{"compound": "ZnTa2O6", "space_group": "P42/mnm", "system": "(001) surface, 4.6 Å film", "method": "HSE06", "calculated lowest direct band-gap energy E_dir [eV]": 2.317, "measured": "bulk ZnTa2O6 (Pbcn): band gap 4.36 eV"}
{"compound": "(101) BrSbSr2 surface", "space_group": "I41/amd, No. 141", "system": "11.6 Å thick", "method": "HSE12", "calculated lowest direct band-gap energy E_dir [eV]": 2.091}
{"compound": "CdHg2O6Se", "space_group": "P-1, No. 2", "method": "HSEsol", "calculated lowest direct band-gap energy E_dir [eV]": 2.662}
{"compound": "CaZrP2", "space_group": "R3m", "system": "(11-20) surface, 7.6 Å film", "method": "PBEsol", "remark": "doubtful: the gap is so narrow that the bands may be crossed or inverted", "calculated lowest direct band-gap energy E_dir [eV]": 0.198}